| Crystal | Symmetry | Theory | Shear modulus G [GPa] | Young's modulus E [GPa] |
|---|---|---|---|---|
| monoclinic Cu2CdSiSeS3 | Cm, No. 8 | DFT-r2SCAN | 30 | 79 |
| Cs3SiTe3 | C2/m | DFT-r2SCAN | 8 | 19 |
| ZnGaAlSe4 | I-4 | r2SCAN+rVV10 | 29 | 72 |
| Dy2MoO5 | C2/m | DFT-r2SCAN | 74 | 195 |
| monoclinic Sr4Ru2TeO12 | C2/m, No. 12 | DFT-r2SCAN | 54 | 140 |
| monoclinic TeS5 | C2, No. 5 | r2SCAN+rVV10 | 9 | 23 |
| NaInSe2 | R-3m | r2SCAN+rVV10 | 29 | 71 |
| cubic V3CoGaN | P2_13, No. 198 | DFT-r2SCAN | 132 | 333 |
| cubic ScPdBe2 | Fm-3m, No. 225 | DFT-r2SCAN | 60 | 156 |
| monoclinic Mg17Mn3V5O25 | Cm, No. 8 | r2SCAN+U | 118 | 287 |
| La2Be2ZrO7 | P-421m | DFT-r2SCAN | 43.5 | 118 |
| monoclinic Li6Ir2O7 | C2/m, No. 12 | DFT-r2SCAN | 26 | 68 |
| orthorhombic MnAlSi | Fdd2, No. 43 | DFT-r2SCAN | 110 | 253 |
| Ta12CrAl5C6 | P-62m | DFT-r2SCAN | 118 | 296 |
| Zn3Fe2Al4Te12 | I-42m | DFT-r2SCAN | 19 | 48 |
| FeNi2Ge2As | Pnma | DFT-r2SCAN | 64 | 163 |
| famatinite Ga3AlAs4 | - | DFT-r2SCAN | 47 | 116 |
| cubic V4MnFe3 | Im-3m, No. 229 | DFT-r2SCAN | 97 | 227 |
| Mg2Cr3MoTe8 | R-3m | r2SCAN+rVV10 | 21 | 57 |
| rhombohedral Sb2PoTe2 | R-3m, No. 166 | r2SCAN+rVV10 | 20 | 50 |
| Ca2ZrS4 | Pnma | r2SCAN+rVV10 | 35 | 88 |
| FeIn2GaO6 | Pmma | r2SCAN+U+rVV10 | 79 | 208 |
| BaZr3O4N2 | C2/m | DFT-r2SCAN | 44 | 112 |
| Mn2Fe2Co | R-3m | DFT-r2SCAN | 59 | 154 |